{"compound": "PH3 adsorbed on bare Ta(110)", "system": "coverage 0.81 per nm², reacted: split into P (on Ta) and 3 × H (on Ta), 3 P-H bonds opened", "method": "r2SCAN+rVV10", "shortest bond from adsorbate P to surface Ta [Å]": 2.43, "shortest bond from adsorbate H to surface Ta [Å]": 1.96}